| crystal | space group | theory | remark | magnetic moment [μB per atom] |
|---|---|---|---|---|
| AgSmS2 | R-3m | vdW-DF-cx | 4f moments left out | 0.00 |